[r2SCAN+rVV10] slab model of the orthorhombic Pca21 HfO2 (111) surface (free-standing, 5 cation layers), polar axis c, with 2 × (OH⁻ added on the positive face and H⁺ added on the negative face) per 45 Å² cell (remark: not checked against measurements; includes the effect of the field from its faces' net charge): surface excess stress per side of the slab, parallel to the 7.11 Å cell axis (negative if compressive) = 3.48 N/m, half the slab's total excess 2D stress perpendicular to the 7.11 Å lattice vector (tensile positive) = 3.09 N/m, per-face excess shear stress magnitude along the 7.11 Å cell vector = 1.20 N/m